Computed values

Task: estimate the harmonic transition-state theory on optB88-vdW//rev-vdW-DF2 result for the reaction Ni(CH2CHCH2)(Cp)* → Ni(CH2CCH2)(Cp)* + H* on Ni-terminated δ-Ni2Si(100) (axes b < a < c) precovered with 3.8 Cl per nm² (slab cell with a surface area of 1.05 nm²) (remark: the same calculation in rev-vdW-DF2 missed its lab check on clean surfaces' barriers; the layer rearranges into a higher form than its reference, and a lower one may exist; may be too fast, as any rise to the separated fragments isn't counted).
Answer: log10(k1/s⁻¹), forward step, T = 200 °C -0.6, log10(k1/s⁻¹), forward step, T = 300 °C 1.8, log10(k1/s⁻¹), forward step, T = 400 °C 3.5 and log10(reaction probability per collision from the gas) at 300 °C, site blocking by the layer ignored 0.0

Task: estimate the harmonic transition-state theory on rev-vdW-DF2 result for the reaction CO* → C* + O* on Al/Co-terminated CoAl(110) precovered with 6.6 AlCl per nm² (slab cell with a surface area of 0.91 nm²) (remark: this method missed its lab check on clean surfaces' barriers).
Answer: log10(k1/s⁻¹), forward step, T = 200 °C -10.0, log10(k1/s⁻¹), forward step, T = 300 °C -6.2, log10(k1/s⁻¹), forward step, T = 400 °C -3.5 and log10 of the reverse rate constant in s⁻¹ at 300 °C, per site at unit coverages -0.5

Q: What does harmonic transition-state theory on rev-vdW-DF2 give for the elementary step CH3CHCH3* → CH3CCH3* + H* on the Al/Cu-terminated η2-CuAl(001) surface, with cell axes ordered b < c < a (remark: this method missed its lab check on barriers)?
A: The log10(k1/s⁻¹), forward step, T = 200 °C is -1.7, the log10(k1/s⁻¹), forward step, T = 300 °C is 1.0, the log10(k1/s⁻¹), forward step, T = 400 °C is 2.9 and the log10 of the reverse rate constant in s⁻¹ at 300 °C, per site at unit coverages is 6.2.

Q: What does harmonic transition-state theory on optB88-vdW//rev-vdW-DF2 give for the decomposition of chemisorbed or physisorbed CH3CH to surface-bound CH3C and H on Hf/N-terminated HfN(100) (remark: the same calculation in rev-vdW-DF2 missed its lab check on barriers)?
A: The log10(k1/s⁻¹), forward step, T = 200 °C is -1.8, the log10(k1/s⁻¹), forward step, T = 300 °C is 0.7, the log10(k1/s⁻¹), forward step, T = 400 °C is 2.5 and the log10 of the reverse rate constant in s⁻¹ at 300 °C, per site at unit coverages is 4.9.